Computed values

Within PET-MAD-S 1.6 (machine-learned potential), Ca<sub>2</sub>MgIn<sub>3</sub>Zn<sub>8</sub> [P-4m2, tetragonal] (remark: doubtful: the cell and its end members may not have kept one structure) is found to have an alloy formation enthalpy from the I4/mmm parent compounds CaMg<sub>2</sub>Zn<sub>4</sub> and CaIn<sub>2</sub>Zn<sub>4</sub> of -26.78 meV atom⁻¹.